Task: estimate the LC-ωPBE-D3(BJ)/SMD//B3LYP-D4 result for H2O2 + GeCl(OH)3 → HCl + Ge(OH)3(OOH) (in water) (1 M undissociated species in pure water, implicit solvent only) (remark: checked against only a few measurements).
Answer: ΔG of reaction (25 °C) 48.4 kJ mol⁻¹

Task: estimate the r2SCAN-D4/SMD//B3LYP-D4 result for H2O2 + SiH2(OH)(SnH3) → H2O + SiH2(OH)(OSnH3) (in water) (1 M undissociated species in pure water, implicit solvent only) (remark: checked against only a few measurements).
Answer: ΔG of reaction (25 °C) -450.5 kJ mol⁻¹

Q: What does PBE0-D3(BJ)/SMD//B3LYP-D4 give for the aqueous reaction CH6O6Si4 (SMILES C[Si]12O[SiH]3O[SiH](O[SiH](O3)O1)O2) + H2O → CH8O7Si4 (SMILES C[Si]1(O)O[SiH]2O[SiH](O)O[SiH](O2)O1) (1 M undissociated species in pure water, implicit solvent only) (remark: checked against only a few measurements)?
A: The ΔG of reaction (25 °C) is -44.0 kJ mol⁻¹.

Task: estimate the PBE0-D3(BJ)/SMD//B3LYP-D4 result for S(O)2(OH)(OOH) + SiH(SiH3)3 → H2SO4 + SiH(SiH3)2(OSiH3) (in water) (1 M undissociated species in pure water, implicit solvent only) (remark: checked against only a few measurements).
Answer: ΔG of reaction (25 °C) -473.7 kJ mol⁻¹

Q: What does LC-ωPBE-D3(BJ)/SMD//B3LYP-D4 give for CH3C(O)OOH + Si(GeH3)2(OSiH3)2 → CH3COOH + Si(GeH3)(OGeH3)(OSiH3)2 (in water) (1 M undissociated species in pure water, implicit solvent only) (remark: checked against only a few measurements)?
A: The ΔG of reaction (25 °C) is -471.2 kJ mol⁻¹.

Task: estimate the ωB97M-V/SMD//B3LYP-D4 result for H2O + Ge(GeH3)3(SiH2OH) → SiH2(OH)2 + GeH(GeH3)3 (in water) (1 M undissociated species in pure water, implicit solvent only) (remark: checked against only a few measurements).
Answer: ΔG of reaction (25 °C) -88.9 kJ mol⁻¹ and electronic energy change of the reaction -69.6 kJ mol⁻¹

Q: What does ωB97M-V/C-PCM//B3LYP-D4 give for CH3C(O)OOH + Ge(OH)(GeH3)(SiH3)2 → CH3COOH + Ge(OH)(SiH3)2(OGeH3) (in water) (1 M undissociated species in pure water, implicit solvent only) (remark: checked against only a few measurements)?
A: The ΔG of reaction (25 °C) is -359.2 kJ mol⁻¹.

Q: What does LC-ωPBE-D3(BJ)/SMD//B3LYP-D4 give for the aqueous reaction HOOCCOOH + Sn(OH)3(OGa(OH)2(H2O)) → Sn(OH)3(OC(O)(C(O)(OH))) + Ga(OH)3(H2O) (1 M undissociated species in pure water, implicit solvent only) (remark: checked against only a few measurements)?
A: The ΔG of reaction (25 °C) is -2.7 kJ mol⁻¹.

Q: What does ωB97M-V/C-PCM//B3LYP-D4 give for the aqueous reaction H2O2 + H10Si5 (SMILES [SiH2]1[SiH2][SiH2][SiH2][SiH2]1) → H2O + H10OSi5 (SMILES O1[SiH2][SiH2][SiH2][SiH2][SiH2]1) (1 M undissociated species in pure water, implicit solvent only) (remark: checked against only a few measurements)?
A: The ΔG of reaction (25 °C) is -489.5 kJ mol⁻¹.

Q: What does ωB97M-V/SMD//B3LYP-D4 give for the reaction HF + Si(OH)3(OB(OH)2) → BF(OH)2 + Si(OH)4 in aqueous solution (1 M undissociated species in pure water, implicit solvent only) (remark: ωB97M-V favors borates' fluorination far too much, to judge by measurements; the continuum hydrates HF too weakly)?
A: The ΔG of reaction (25 °C) is -24.8 kJ mol⁻¹ and the electronic energy change of the reaction is -15.8 kJ mol⁻¹.

Task: estimate the ωB97M-V/C-PCM//B3LYP-D4 result for the reaction H2O + Si(OH)3(OBF(OH)) → BF(OH)2 + Si(OH)4 in aqueous solution (1 M undissociated species in pure water, implicit solvent only) (remark: checked against only a few measurements).
Answer: ΔG of reaction (25 °C) -7.7 kJ mol⁻¹

Q: What does LC-ωPBE-D3(BJ)/SMD//B3LYP-D4 give for SiH(OH)(CH3)(SiH3) + HF → SiF(OH)(CH3)(SiH3) + H2 (in water) (1 M undissociated species in pure water, implicit solvent only) (remark: checked against only a few measurements; the continuum hydrates HF too weakly)?
A: The ΔG of reaction (25 °C) is -116.5 kJ mol⁻¹.

Q: What does ωB97M-V/SMD//B3LYP-D4 give for the aqueous-phase process H3PO4 + Si(OH)3(CH2SiH3) → SiH3(CH3) + Si(OH)3(OP(O)(OH)2) (1 M undissociated species in pure water, implicit solvent only) (remark: checked against only a few measurements)?
A: The ΔG of reaction (25 °C) is -88.3 kJ mol⁻¹ and the electronic energy change of the reaction is -94.1 kJ mol⁻¹.

Task: estimate the ωB97M-V/SMD//B3LYP-D4 result for the solution-phase reaction Zr(OH)3(OSi(OH)3) + H3PO4 = Zr(OH)3(OP(O)(OH)2) + Si(OH)4 (as written, in water) (1 M undissociated species in pure water, implicit solvent only) (remark: checked against only a few measurements).
Answer: ΔG of reaction (25 °C) -10.5 kJ mol⁻¹ and electronic energy change of the reaction -19.7 kJ mol⁻¹

Q: What does ωB97M-V/SMD//B3LYP-D4 give for H2O + GeF(SiH3)3 → GeF(OH)(SiH3)2 + SiH4 (in water) (1 M undissociated species in pure water, implicit solvent only) (remark: checked against only a few measurements)?
A: The ΔG of reaction (25 °C) is -25.7 kJ mol⁻¹ and the electronic energy change of the reaction is -9.7 kJ mol⁻¹.

Q: What does ωB97M-V/SMD//B3LYP-D4 give for the aqueous-phase process H3PO4 + Ge(OH)4 → H2O + P(O)(OH)2(OGe(OH)3) (1 M undissociated species in pure water, implicit solvent only) (remark: checked against only a few measurements)?
A: The ΔG of reaction (25 °C) is 6.2 kJ mol⁻¹ and the electronic energy change of the reaction is -13.4 kJ mol⁻¹.

Task: estimate the DLPNO-CCSD(T)/CBS//B3LYP-D4 plus ωB97M-V/SMD solvation result for the aqueous reaction H3PO4 + Ge(OH)3(NHGe(OH)3) → P(O)(OH)2(OGe(OH)3) + Ge(OH)3(NH2) (undissociated molecules at 1 mol/L in pure water, no explicit solvent) (remark: checked against only a few measurements).
Answer: ΔG of reaction (25 °C) -14.5 kJ mol⁻¹

Q: What does ωB97M-V/SMD//B3LYP-D4 give for the aqueous reaction H2O + H16Si10 (SMILES [SiH2]1[SiH]2[SiH2][SiH]3[SiH2][SiH]1[SiH2][SiH]([SiH2]2)[SiH2]3) → H18OSi10 (SMILES O[SiH]1[SiH2][SiH]2[SiH2][SiH]([SiH3])[SiH2][SiH]([SiH2]1)[SiH2]2) (1 M undissociated species in pure water, implicit solvent only) (remark: checked against only a few measurements)?
A: The ΔG of reaction (25 °C) is -21.1 kJ mol⁻¹ and the electronic energy change of the reaction is -39.2 kJ mol⁻¹.

Q: What does ωB97M-V/SMD//B3LYP-D4 give for the aqueous reaction HF + SiH(OH)(AsH2)(SiH3) → SiF(OH)(AsH2)(SiH3) + H2 (undissociated molecules at 1 mol/L in pure water, no explicit solvent) (remark: checked against only a few measurements; the continuum hydrates HF too weakly)?
A: The ΔG of reaction (25 °C) is -113.5 kJ mol⁻¹ and the electronic energy change of the reaction is -109.7 kJ mol⁻¹.

Q: What does DLPNO-CCSD(T)/CBS//B3LYP-D4 plus ωB97M-V/SMD solvation give for NH3 + Si(OH)3(SiH3) → Si(OH)3(NH2) + SiH4 (in water) (1 M undissociated species in pure water, implicit solvent only) (remark: checked against only a few measurements)?
A: The ΔG of reaction (25 °C) is -80.9 kJ mol⁻¹.

Q: What does LC-ωPBE-D3(BJ)/SMD//B3LYP-D4 give for the solution-phase reaction Ta(O)(OH)2(OTa(O)(OH)2) + H2SO4 = Ta(O)(OH)2(OS(O)2(OH)) + Ta(O)(OH)3 (as written, in water) (1 M undissociated species in pure water, implicit solvent only) (remark: checked against only a few measurements)?
A: The ΔG of reaction (25 °C) is -15.3 kJ mol⁻¹.

Q: What does DLPNO-CCSD(T)/CBS//B3LYP-D4 plus ωB97M-V/SMD solvation give for the aqueous reaction CH3C(O)OOH + Si(OH)2(SiH3)2 → CH3COOH + Si(OH)2(SiH3)(OSiH3) (undissociated molecules at 1 mol/L in pure water, no explicit solvent) (remark: checked against only a few measurements)?
A: The ΔG of reaction (25 °C) is -556.6 kJ mol⁻¹.

Task: estimate the ωB97M-V/C-PCM//B3LYP-D4 result for the aqueous reaction H2O + Ge(SiH3)4 → Ge(OH)(SiH3)3 + SiH4 (undissociated molecules at 1 mol/L in pure water, no explicit solvent) (remark: checked against only a few measurements).
Answer: ΔG of reaction (25 °C) 15.9 kJ mol⁻¹

Q: What does ωB97M-V/C-PCM//B3LYP-D4 give for the reaction H2O2 + Hf(OH)3(NHHf(OH)3) → Hf(OH)3(OOH) + Hf(OH)3(NH2) in aqueous solution (1 M undissociated species in pure water, implicit solvent only) (remark: checked against only a few measurements)?
A: The ΔG of reaction (25 °C) is -43.7 kJ mol⁻¹.